Within r2SCAN, Ca2MgCu4 (I4/mcm) is found to have an a-axis lattice constant of 7.515 Å and a lattice parameter c of 10.15 Å.
NbMo₃S₄Se₄ (P6̄m2) was studied in HSE06+D3(BJ), where its elastic tensor component C33 equals 86.97 GPa, its elastic tensor component C44 equals 26.54 GPa and its Poisson's ratio νH in the Hill approximation equals 0.214.
Within PBEsol, the Au(Li)× defect (next to 4 Ge and 4 Li) in Li₂AuGe (F4̄3m) (cell size N_atoms = 32) is found to have a mean density of states in a window of roughly ±0.4 eV centred on EF of 0.233 states/eV per atom.
Within PBEsol+D3(BJ), the V(In)× defect (site 1 of 4) in In₄P₃Sb (P1) (cell size N_atoms = 32) (remark: doubtful: the moment doesn't fit the electron count, so bands are partly filled on this k-mesh) is found to have a M_tot per cell of 0.865 μB and a largest single-site spin moment (m_max) of 0.150 μB.